Computed values

* IrRhPt4Al6 (I4/mmm, no. 139): r²SCAN calculated density 12.08 g/cm³, average nearest-neighbor distance 2.576 Å, cell length a 4.094 Å, unit-cell parameter c 20.29 Å, average Ir-site bond length (8 nearest neighbors) 2.587 Å
* La6Tl3In (Pmm2, no. 25): r²SCAN calculated density 7.863 g/cm³, average nearest-neighbor distance 3.194 Å, cell length a 5.213 Å, b-axis length 8.549 Å, unit-cell parameter c 7.399 Å, In–neighbour distance averaged over the 9 closest atoms 3.377 Å
* Na4BaP2 (R-3m, no. 166): r²SCAN calculated density 2.735 g/cm³, average nearest-neighbor distance 2.950 Å, cell length a 4.882 Å, unit-cell parameter c 25.70 Å, average P-site bond length (10 nearest neighbors) 3.145 Å
* LiTaSe2 (P-6m2): r²SCAN calculated density 7.710 g/cm³, average nearest-neighbor distance 2.649 Å, cell length a 3.480 Å, unit-cell parameter c 7.101 Å, average Li-site bond length (6 nearest neighbors) 2.748 Å